optB86b-vdW predicts that palladium phosphide sulfide in Pbcn, #60 has a barrier to sliding of 7.82 meV/Å² and a barrier to sliding, at the harder gap if there are two of 7.82 meV/Å².